DFT results

Calculations on He occupying an interstitial site at a (111) extrinsic fault in Cu in Fm-3m, No. 225 with DFT-r2SCAN yield a Bader charge of He (on the lowest site in the fault) of -0.11 e, a distance from He to its nearest atom (on the lowest site in the fault) of 1.82 Å, a Bader charge of He (far from the fault) of -0.11 e, a distance from He to its nearest atom (far from the fault) of 1.818 Å and a relaxation volume (far from the fault) of 10.9 Å³.

With r2SCAN+rVV10, we obtain for one He atom in vitreous Al2O3 (lowest-energy interstitial site of one cell, centre 2.59 Å from the nearest pristine host atom, shortest contact with the host He···O 2.63 Å, static configuration) (remark: a learned potential made the glass) a Bader charge of He of -0.02 e, a largest displacement of an atom of the glass of 0.04 Å and a strain energy of the glass of 0.00 eV.

With r2SCAN+rVV10, we obtain for one He atom in amorphous SiO2 of ordinary density, built by bond switching (at one cell's bottleneck, in a ring of 7 Si and 7 O atoms, centred 2.44 Å from the nearest atom of the undisturbed glass, closest contact He to O 2.47 Å, at the transition state) (remark: the glass is a bond-switching model) a Bader charge of He of -0.01 e, a largest displacement of an atom of the glass of 0.08 Å and a strain energy of the glass of 0.01 eV.

Calculations on one He atom in OSG (SiCOH) with a Si-CH2-Si to Si-O-Si ratio of 1:3 (Si32C16O48H32 cell) (lowest-energy interstitial site of one cell, centre 2.93 Å from the nearest pristine host atom, shortest contact with the host He···H 2.93 Å, static configuration) with r2SCAN+rVV10 (remark: the glass is a bond-switching model) yield a Bader charge of He of -0.01 e, a largest displacement of an atom of the glass of 0.01 Å and a strain energy of the glass of 0.00 eV.

With r2SCAN+rVV10, we obtain for one He atom in Si44N62H26 supercell representing amorphous SiN:H with 20 at% H (lowest-energy interstitial site of one cell, centre 2.25 Å from the nearest pristine host atom, shortest contact with the host He···H 2.29 Å, static configuration) (remark: the glass is a bond-switching model) a Bader charge of He of -0.02 e, a largest displacement of an atom of the glass of 0.05 Å and a strain energy of the glass of 0.00 eV.

Calculations on one He atom in vitreous ZrO2 (at the top of the barrier for crossing a ring of 4 Zr and 4 O at one periodic cell's bottleneck, centred 0.52 Å from the nearest atom of the undisturbed structure, closest gas–glass contact He–O 2.23 Å) with r2SCAN+rVV10 (remark: a learned potential made the glass; bonds of the glass change) yield a Bader charge of He of -0.04 e, a largest displacement of an atom of the glass of 1.71 Å and a strain energy of the glass of 1.30 eV.

Calculations on one He atom in amorphous SiOC (9 at.% C, no H, modeled as Si42C10O64) (lowest-energy interstitial site of one cell, centre 3.01 Å from the nearest pristine host atom, shortest contact with the host He···O 3.01 Å, static configuration) with r2SCAN+rVV10 (remark: the glass is a bond-switching model) yield a Bader charge of He of -0.01 e, a largest displacement of an atom of the glass of 0.02 Å and a strain energy of the glass of 0.00 eV.

With r2SCAN+rVV10, we obtain for one He atom in amorphous Al2SiO5 (at one cell's lowest site, centred 2.55 Å from the nearest atom of the undisturbed glass, closest contact He to O 2.58 Å, at rest) (remark: a learned potential made the glass) a Bader charge of He of -0.02 e, a largest displacement of an atom of the glass of 0.03 Å and a strain energy of the glass of 0.00 eV.

With r2SCAN+rVV10, we obtain for one He atom in vitreous Nb2O5 (at the top of the barrier for crossing a ring of 6 Nb and 6 O at one periodic cell's bottleneck, centred 1.95 Å from the nearest atom of the undisturbed structure, closest gas–glass contact He–O 2.25 Å) (remark: a learned potential made the glass) a Bader charge of He of -0.03 e, a largest displacement of an atom of the glass of 0.35 Å and a strain energy of the glass of 0.14 eV.

Calculations on one He atom in a-SiCN:H with 21 at.% H (modeled as Si46N32C26H28) (lowest-energy interstitial site of one cell, centre 2.59 Å from the nearest pristine host atom, shortest contact with the host He···H 2.59 Å, static configuration) with r2SCAN+rVV10 (remark: the glass is a bond-switching model) yield a Bader charge of He of -0.01 e, a largest displacement of an atom of the glass of 0.01 Å and a strain energy of the glass of 0.00 eV.